First-principles data

1. NdSc7Hf8N16 (R-3m): r²SCAN compression modulus 236 GPa
2. YTh2GeSi4(010) slab (Cmcm): RPBE RPBE ΔE_ads(*N) -0.47 eV
3. Re3BC (Cmcm): r²SCAN net magnetic moment μ 0.0 Bohr magnetons per atom
4. AgCr2Se4 (R-3m): r²SCAN maximum local magnetic moment 2.95 μ_B, magnetic polarization J 0.38 T, unsigned degree of spin polarisation at EF 65 %, ferromagnetic stabilization energy relative to the lowest competing magnetic order 7 meV per magnetic atom
5. CaMg2F6 (C2/m): r2SCAN0 calculated min. direct gap 10.71 eV, density 2.91 g/cm^3, energy relative to competing phases 39 meV/atom
6. LiCaMnV2(PO4)3 (Cc): r2SCAN+U net magnetic moment μ 0.0 Bohr magnetons per atom
7. Al2GeO5 (C2/c): r²SCAN ΔHf -2.7 eV/atom
8. Pb2MgZn7Sn2O8 (P1): r2SCAN+rVV10 ΔHf -1.4 eV/atom
9. K3MoO5 (P3m1): r2SCAN+U density 2.85 g/cm^3, energy relative to competing phases 16 meV/atom
10. SrCr3O4 (Pm-3n): r²SCAN density 5.36 g/cm^3, energy relative to competing phases 150 meV/atom, cohesive energy per atom 5.15 eV/atom
11. Rb2NiAl4Si2 (I4/mmm): r2SCAN+rVV10 atomic volume 22 Å³/atom
12. orthorhombic perovskite CaHfO3: r²SCAN atomic volume 13 Å³/atom
13. MoHg8P15 (Cm): r2SCAN+rVV10 ΔHf 0.1 eV/atom
14. NaCl-type ScS(100) slab: r²SCAN work function 2.7 eV
15. Ta3MoS8(0001) slab (P63/mmc), slab: large: r²SCAN r²SCAN adsorption energy of H 0.14 eV
16. BaSrCuSF3 (P4/nmm): r²SCAN compression modulus 70 GPa
17. Cs2NaLi4SbTe2(001) slab (I4/mmm): r2SCAN+rVV10 semi-local DFT ionization potential (IP) 1.33 eV, electron affinity at the semilocal level -0.21 eV
18. Cu11ZnGa4 (Pmm2): r²SCAN density 8.80 g/cm^3, energy relative to competing phases 12 meV/atom, cohesive energy per atom 3.58 eV/atom, density of states at the Fermi level 0.30 per eV per atom
19. K3TeI (R3c): r2SCAN+rVV10 atomic volume 50 Å³/atom
20. Ni3B (Pnma): r2SCAN+rVV10 calculated band gap 0.0 eV [expt.: band gap = 0 eV (a metal, no gap)]
21. NaTi2O3 (P-3m1): r²SCAN density 4.45 g/cm^3, energy relative to competing phases 66 meV/atom, cohesive energy per atom 5.83 eV/atom, density of states at the Fermi level 0.12 per eV per atom
22. CaBi2O4 (P42/mbc): r²SCAN ΔHf -1.8 eV/atom
23. ZrSiO (P4/nmm), (111) surface: r²SCAN surface energy per unit area 1.2 J m⁻²
24. ZnAl2SnAs4 (I-4): HSE06 calculated band gap 1.5 eV
25. Ga2Al4O9 (P-3c1), neutral point defect V_O, in the oxygen-rich limit: r²SCAN formation energy E_f 6.2 eV
26. Tl2Ca4Te5 (P-3m1): r²SCAN atomic volume 34 Å³/atom
27. NiBe16Si16As32 (P1): r²SCAN density 4.16 g/cm^3, energy relative to competing phases 31 meV/atom, cohesive energy per atom 3.84 eV/atom
28. Ta2O5 (P4/nmm), point defect Zr_Ta: derived from HSE06, and from the study of a defect (r2SCAN, against HSE06's band edges) distance from the dopant's acceptor transition level to the nearer of the VBM and CBM 1.25 eV
29. Heusler Pd2HfSn(110) slab: GGA-PBEsol surface energy per unit area 1.5 J m⁻²
30. Cs2InBTe5 (P-1): r2SCAN+rVV10 surface energy weighted by Wulff facet area fractions 0.20 J m⁻², fractional area of the dominant set of symmetry-equivalent faces on the Wulff polyhedron 22 %, flatness of the crystal's equilibrium form 1.14, elongation of the equilibrium morphology 1.96, Wulff shape sphericity Ψ 0.86, formation energy of a 5 nm nanoparticle -0.527 eV/atom
31. raspite (PbWO4) (P21/c): r²SCAN net magnetic moment μ 0.0 Bohr magnetons per atom
32. Ge2SiN4 (P21/m): r²SCAN atomic volume 12 Å³/atom